First-principles data

HSE06 on r2SCAN+rVV10 geometries run on tetragonal (P42/nmc) HfO2 co-doped with 6.25 at.% Y and 6.25 at.% Nb (cation basis), epitaxially strained to the (001) plane of the polar phase at 0% biaxial strain, in its own lowest-energy orientation, single Hf28Y2Nb2O64 SQS (remark: not checked against measurements; the tetragonal cell is distorted, and is tetragonal only on average) finished: calculated E_gap (counting any defect levels) = 4.90 eV
r2SCAN run on a-InGaZnO (In:Ga:Zn = 4:2:3), In atom (bonded to 5 O and 1 H; to 5 O without the defect; 2.26 Å from the defect) at an O vacancy holding two H (charge 0; as two H on metals; the missing O was bonded to 4 In; nearest metals In at 2.1 Å, In at 2.2 Å, In at 2.6 Å, In at 2.6 Å and In at 3.3 Å) (remark: such values missed their lab check, which had only other elements; a learned potential made the glass) finished: ¹¹⁵In C_Q = -363 MHz, electric-field-gradient (EFG) asymmetry η = 0.68
HSE06 on r2SCAN geometries run on a-InGaZnO (In:Ga:Zn = 5:1:6), Zn atom (bonded to 4 O; to 5 O without the defect; 2.61 Å from the defect) at an O vacancy (charge 0; the missing O was bonded to 2 In and 2 Zn; nearest metals In at 1.4 Å, Zn at 2.2 Å, Zn at 2.6 Å, Zn at 2.6 Å and In at 2.7 Å) (remark: such values missed their lab check; a learned potential made the glass) finished: ⁶⁷Zn quadrupole coupling constant (C_Q) = 35.9 MHz
HSE06 (partly with r2SCAN force constants) + T-matrix and Boltzmann transport run on zinc-blende AlSb, B_Al, zero net charge (remark: the same calculation in r2SCAN missed its lab check) finished: critical defect density nc for a 10% loss of lattice thermal conductivity (LTC) at 300 K = 6.6e+18 cm^-3, critical defect density nc for a 50% loss of lattice thermal conductivity (LTC) at 300 K = 1.3e+20 cm^-3
r2SCAN + Boltzmann transport with a constant mean free path run on LuPtAl in Pnma, crystal structure from r2SCAN, cell edges b, a, c in order of increasing length (remark: not checked against measurements) finished: Δρ⊥/ρ0 (orbital, averaged over three axes, Bλ = 100 T·nm) = 1.8 %, Δρ⊥/ρ0 (orbital, averaged over three axes, Bλ = 1000 T·nm) = 41 %, longitudinal Lorentz-force magnetoresistance Δρ/ρ0 (three-axis mean, B × mean free path = 100 T nm) = 0.62 %, longitudinal Lorentz-force magnetoresistance Δρ/ρ0 (three-axis mean, B × mean free path = 1000 T nm) = 9.8 %
transition-state theory on RPBE//r2SCAN+rVV10 run on Si(001)-(2×1):H at an in-plane strain of −3.0%, reaction H* + H* → H2(g) (recombinative desorption; both atoms leave one Si atom) with both atoms from the first of two neighbouring top atoms that aren't dimerised (SiH-H and SiH-H), in-plane supercell area 2.22 nm² (remark: r2SCAN+rVV10 missed its lab check on barriers) finished: lg(k/s⁻¹) at 400 °C = 1.7, lg(k/s⁻¹) at 600 °C = 4.8, lg(k/s⁻¹) at 800 °C = 6.7, lg(k/s⁻¹) at 1000 °C = 8.0
r2SCAN+rVV10 run on bare W(110) surface, reaction Mo(CO)6 → Mo(CO)5* + CO* at a full inhibitor layer of iodoethane (bound by EtI → C2H4* + I* + ½ H2; 2.7 per nm²), less one molecule per cell,, in-plane cell area 1.48 nm² (remark: not checked against measurements; other bonds change too; the inhibitors move aside, over an unknown barrier; the reference layer relaxed to a lower form) finished: reaction energy from the separated reactants to the adsorbed products = -4.18 eV
one-shot HSE06 on r2SCAN+rVV10 orbitals and geometries run on substrate-free HfO2 film 6 cation layers thick, cut parallel to the (001) plane of the monoclinic P21/c crystal, with 1 adsorbed HF per face in a 26 Å² surface unit cell (remark: not checked against measurements; sensitive to the arrangement of H) finished: ionisation energy change ΔIE from the bare film (bulk band-edge reference, two-face average) = 0.09 eV
r2SCAN with a full core hole run on amorphous In-Ga-Zn oxide (In:Ga:Zn = 2:1:2), O atom (neighbours Zn at 2.05 Å (which has 4 O), In at 2.16 Å (5 O), In at 2.32 Å (5 O), In at 2.32 Å (5 O)), defect-free, quenched sample 1, 1 eV broadening, energy scale calibrated to ZnO's measured peak (remark: such values missed their lab check; a learned potential made the glass) finished: E_peak (O K-edge XAS, peak 5 of 5) = 545.6 eV
LAK on r2SCAN geometries run on non-crystalline In-Zn oxide of metal composition In:Zn = 2:1, In atom (neighbours O at 2.01, 2.11, 2.13 and 2.22 Å; nearest metal In at 3.15 Å; 2.02 Å from the defect) at an O vacancy (charge +1; the missing O was bonded to 2 In and 1 Zn; nearest metals Zn at 2.0 Å, In at 2.0 Å, In at 2.0 Å, In at 3.6 Å and Zn at 3.6 Å) (remark: not checked against measurements; a learned potential made the glass; the structure isn't a minimum in HSE06; it may ionize in a larger cell; the isotropic part lacks core polarization; this form is never the stable one in HSE06) finished: isotropic ¹¹⁵In HFCC = 94.0 MHz, smallest-magnitude eigenvalue of the In-115 hyperfine matrix = 79.0 MHz, principal ¹¹⁵In hyperfine coupling constant of intermediate magnitude = 80.0 MHz, ¹¹⁵In HFCC (largest-magnitude principal component) = 122 MHz
TASK run on interstitial H near the interface of amorphous Al2O3 on β-Ga2O3(-201), 1.2 Å from interface 2 in a-Al2O3, bonded to 1 O for q = +1 and to 1 Ga for q = -1 (remark: one site in one model; shallow levels aren't counted) finished: stable charge with the Fermi level at the VBM of β-Ga2O3 = 1 e, stable charge with the Fermi level at the CBM of β-Ga2O3 = -1 e
LDA run on wurtzite-structure AlN containing 25 at.% magnesium and 12.5 at.% tantalum relative to total cations, (0001) film, 0% biaxial strain, one Al30Mg12Ta6N48 SQS (remark: not checked against measurements) finished: static dielectric tensor component ε11 = ε22 at constant strain (3 ∥ c) = 9.27, static dielectric tensor component ε33 at fixed strain = 11.97
rev-vdW-DF2 run on surface reaction Cu(CF3C(O)CC(CF3)O)_ads → Cu_ads + CF3C(O)CC(CF3)O_ads on Cu(111) (remark: this method missed its lab check) finished: activation barrier relative to the adsorbed reactant = 0.18 eV
transition-state theory on optB88-vdW//r2SCAN+rVV10 run on amorphous WO3 with 4.1 OH per nm² (a model of tungsten's native oxide), reaction Ru(EtCp)2 → Ru(EtCp)* + EtCp* (Ru(EtCp)2 = bis(ethylcyclopentadienyl)ruthenium), 1.46 nm² cell, gas at 10 Pa (remark: r2SCAN+rVV10 missed its lab check on sticking probabilities; a higher saddle may lie on the way; one patch of a glass that a learned potential made; the saddle covers only part of the step; with estimated vibrations) finished: decadic logarithm of the rate coefficient in s⁻¹ for reaction out of the adsorbed state at 250 °C = -11.8
rev-vdW-DF2 run on CH3C(O)O* → CH2C(O)O* + H* on Co(0001) finished: stretched C-H bond length in the TS geometry (bond breaking) = 1.55 Å, magnitude of the imaginary vibrational wavenumber at the saddle point, slab kept rigid = 759 cm⁻¹, Bader charge on the adsorbate in the transition state (net) = -1.02 e, ΔE_ZPE‡ for the forward reaction = -0.19 eV
r2SCAN ΔSCF on HSE06 geometries run on amorphous Al2O3/amorphous InGaZnO4 heterostructure, mean line of the regular O atoms inside the amorphous Al2O3 in a stack (remark: one small model of the interface; the band offset between the layers probably has the wrong sign) finished: ΔEB(O 1s) referenced to the average line position inside the a-InGaZnO4 layer = 0.54 eV
LAK on r2SCAN geometries run on amorphous In-Ga-Zn oxide (In:Ga:Zn = 1:3:2), In atom (with a share of the trapped electrons; neighbours O at 2.14, 2.20 and 2.23 Å; nearest metal Ga at 2.60 Å; 2.33 Å from the defect) at an O vacancy holding one H (charge -1; as H on metal; the missing O was bonded to 1 In, 1 Ga and 1 Zn; nearest metals Zn at 1.8 Å, In at 2.3 Å, Ga at 2.8 Å, Zn at 3.2 Å and Ga at 3.5 Å) (remark: such values missed their lab check, which had only other elements; a learned potential made the glass; metals trap two of the electrons, and in HSE06 such forms are almost never as stable as charge +1; includes a lasting rearrangement of the glass) finished: ¹¹⁵In C_Q = -479 MHz, electric-field-gradient (EFG) asymmetry η = 0.03
PBEsol on rescaled r2SCAN geometries run on RuAl in Pm-3m, He trapped at a vacancy of Ru, He next to 8 Al and 6 Ru (remark: not checked against measurements) finished: Eb of interstitial He to the vacancy (no ZPE, Eb > 0 for attraction) = 3.06 eV, He–vacancy binding energy (relative to interstitial He, positive for attraction, with r2SCAN ZPE correction) = 3.07 eV
rev-vdW-DF2//r2SCAN+rVV10 run on ScF3(100) surface at its five-coordinated site, ligand transfer F* + HCl → Cl* + HF, which hands Cl to a top Sc atom (originally bonded to 5 F), 1.62 nm² slab cell (remark: r2SCAN+rVV10 missed its lab check on barriers; a barrierless path may exist; a higher saddle may lie on the way; a lower path may exist; the saddle covers only a later part of the step; the saddle covers only part of the step; the saddle may be that of another motion) finished: barrier for the reverse step, starting from the adsorbed products = 0.26 eV
ωB97X-D3(BJ) run on TS for the homogeneous vapor-phase exchange of ligands that converts NbF5 and SiH2Cl2 into NbClF4 and SiH2ClF, singlet PES finished: incipient Si–F bond distance = 1.82 Å, BO_Mayer(Si–F) of the forming bond = 0.58
r2SCAN+rVV10 run on free-standing (101) slab of tetragonal (P42/nmc) Hf0.5Zr0.5O2 with 5 cation layers, indexed using lattice parameters 3.6, 3.6 and 5.2 Å, Hf planes alternating with Zr planes, 1 additional peroxidic O per 45 Å² on each of the two surfaces (remark: not checked against measurements) finished: surface energy γ (mean of both faces, relative to the crystal and free O2 at 0 K) = 1.46 J/m^2, energy with respect to the bulk monoclinic (P21/c) phase and isolated O2 at 0 K = 506.0 meV per cation, ΔE_bulk of the parent phase relative to the m-phase (P21/c) = 94.9 meV per cation, adsorption energy per O atom as peroxide, relative to the bare film and O2 (negative if favorable) = -0.130 eV, absolute vacuum-level difference between the two surfaces = 0.01 eV, ionisation energy change ΔIE from the bare film (bulk band-edge reference, two-face average) = 0.61 eV
scalar-relativistic r2SCAN run on a free neutral Rh atom, lowest spin-unrestricted state found finished: net number of unpaired spins = 3, highest occupied orbital energy = -4.94 eV
harmonic transition-state theory on optB88-vdW//rev-vdW-DF2 run on Ti(NH2)I* → TiI* + NH2* on N/Ti-terminated TiN(100) (remark: the same calculation in rev-vdW-DF2 missed its lab check on barriers) finished: log10 of the forward rate coefficient in s⁻¹ at 200 °C = -8.0, log10 of the forward rate coefficient in s⁻¹ at 300 °C = -4.4, log10 of the forward rate coefficient in s⁻¹ at 400 °C = -1.8, log10 of the site-normalized backward rate constant in s⁻¹ at unit coverages, 300 °C = 10.7
ωB97X-D3(BJ) run on gaseous POF⁻, doublet, anion of: fluorooxophosphorus finished: P–O interatomic distance = 1.514 Å, P–F interatomic distance = 1.694 Å, F–P–O interatomic angle = 106 °